Simulation summary

Pb2SnSTe2 (P3m1)
functional: vdW-DF3-opt2
formation energy: -0.44 eV/atom

ordered Ti2Ge0.5Si0.5C (P-6m2)
functional: DFT-r2SCAN
formation energy: -0.91 eV/atom

Ni-Cu compound NiCu3 (Cmmm)
functional: DFT-r2SCAN
formation energy: 0.02 eV/atom

Ca-Al-Zn compound Ca3Al4Zn2 (P-62m)
functional: r2SCAN+rVV10
formation energy: -0.27 eV/atom

magnesium hafnate (MgHfO3) (R3c)
functional: DFT-HSE06
remark: doubtful: it includes the strain energy of another functional's geometry
formation energy: -3.37 eV/atom

Ti-V-Ni compound Ti2VNi (P4/mmm)
functional: DFT-PBEsol
formation energy: -0.21 eV/atom

ordered Sr0.75Ca0.25ClBr (Cm)
functional: DFT-PBEsol
formation energy: -2.40 eV/atom

Cr-Sn compound Cr2Sn (I4/mmm)
functional: DFT-HSE06
formation energy: 1.00 eV/atom